First-principles data

G0W0@ωB97X-D3(BJ)//ωB97X-D3(BJ) run on gaseous SbMe3, name: trimethylantimony (remark: not checked against measurements) finished: vertical ionization energy from occupied level 8 (counted from the HOMO, degenerate levels as one) = 22.9 eV
r²SCAN on HSE06 geometries run on HfO2 [Pca21], Sc on Hf's site, charge 0, spin 1/2, about C1 symmetry, nucleus: O with 2 Hf at 2.02 to 2.11 Å and 1 Sc at 2.16 Å, 2.68 Å from the atom with the most spin (remark: a lower, rearranged state exists; the electron may be partly the host's own; the sign means little, as η is near 1) finished: ¹⁷O quadrupole coupling constant = -0.74 MHz